Crystal, Case, Theory, Remark, Calculated bandgap (counting any defect levels) [eV]
P21/c Hf0.5Zr0.5O2 with 6.25% of the cations replaced by Si, "in-plane lattice fixed to the polar phase's (001) plane at 0% biaxial strain, most stable orientation of this phase, one Hf15Zr15Si2O64 special quasirandom structure", DFT-LDA, not checked against measurements; the monoclinic phase is strongly distorted, 3.86
antipolar orthorhombic (Pbca) HfO2 with Ca on 3.12% of the cation sites and compensating vacancies on 1.56% of the O sites, "clamped to the polar phase's (001) plane at 0% biaxial strain, in its own lowest orientation, one quasi-random Hf31CaO63 cell", HSE06 on r2SCAN+rVV10 geometries, not checked against measurements, 5.45
"layered hexagonal phase of Ga0.75Sc0.25N with a gadolinium cation fraction of 4.17%, constrained to stay flat", "fully relaxed Ga34Sc12Gd2N48 supercell, one special quasi-random structure", DFT (r2SCAN), the same calculation in HSE06 missed its lab check; 4f levels left out, 1.82
B-doped rocksalt AlN with 2.08% of the cation sites substituted, "fully relaxed Al47BN48 supercell, one special quasi-random structure", HSE06 on r2SCAN+rVV10 geometries, this method missed its lab check, 4.93